r²SCAN+rVV10 gives 1L CuInP2S6 (CuInP2S6 structure type) (relaxed from a polar start, dipole pointing up) (remark: not checked against measurements; another form is lower than the polar one) a minimum In–S distance for 6-fold coordinated In of 2.58 Å, a largest In–S interatomic distance for In with 6 neighbours of 2.74 Å and a Cu-S distance (Cu with 3 neighbors) of 2.21 Å.